First-principles data

We ran DFT (r2SCAN) on AsBO3 [Pbcm, no. 57] and found that its formation energy is -1.85 eV/atom.
When Tl2CuRhBr6 [R-3] is calculated with hybrid DFT (HSE06), the calculated least direct gap is 1.43 eV.
We ran DFT (PBE) on CsLiTe2V [I-4m2, no. 119] and found that its net magnetic moment is 0.60 μB/atom.
When CsCuP2S6 [C2, no. 5] is calculated with r2SCAN+rVV10, the net magnetic moment is 0.00 μB/atom.
When vacancy-ordered double perovskite Br6PtRb2 is calculated with hybrid DFT (HSE06), the calculated band gap is 2.08 eV.
We ran DFT (r2SCAN) on Ba2IrO6Sc [Fm-3m, no. 225] and found that its volume is 13.5 Å³/atom.
When As2FeSr2 [Ibam, no. 72] is calculated with r2SCAN+rVV10, the net magnetic moment is 0.00 μB/atom.
When B3C7Sc2 [Pm, no. 6] is calculated with DFT (PBE), the net magnetic moment is 0.00 μB/atom.
When O3Sm2 [C2/m, no. 12] is calculated with DFT (PBEsol), the energy to lift an f electron into the empty bands, in the Hubbard-I limit is 6.5 eV.
We ran the Bethe-Salpeter equation (on r2SCAN's bands) on Cl6K2Ni [Fm-3m, no. 225] (gap: HSE06) and found that its binding energy of the lowest singlet exciton by the Bethe-Salpeter equation is 0.597 eV, its separation of the lowest singlet from the first that isn't dark is 535 meV and its height of the lowest singlet exciton above the lowest triplet is 294.4 meV.
We ran r2SCAN+rVV10 on ClF5Sc2 [C2/m, no. 12] and found that its formation energy is -3.92 eV/atom.
When GaH4InRb2 [C2/m, no. 12] is calculated with DFT (r2SCAN), the volume is 21.9 Å³/atom.
We ran DFT (r2SCAN) on CuGeRh [Pnma, no. 62] and found that its net magnetic moment is 0.00 μB/atom.
We ran DFT (r2SCAN) on TiPdP [P-62m] and found that its formation energy is -0.97 eV/atom.
We ran hybrid DFT (HSE06) on Ca2Hf3O13Ta2 [P1, no. 1] and found that its calculated least direct gap is 5.33 eV.
When GaNb2Ni3 [P63/mmc, no. 194] is calculated with DFT (PBE), the volume is 13.6 Å³/atom.